DFT results

PBEsol+D3(BJ) predicts that Cs4Na2AsP in P-6m2 has a theoretical minimum vertical band gap of 0.454 eV.

revM11 predicts that ordered In1.5Ga0.5NAs in Cm (+1% biaxial strain in (010), no Poisson relaxation) has a theoretical minimum vertical band gap of 4.040 eV.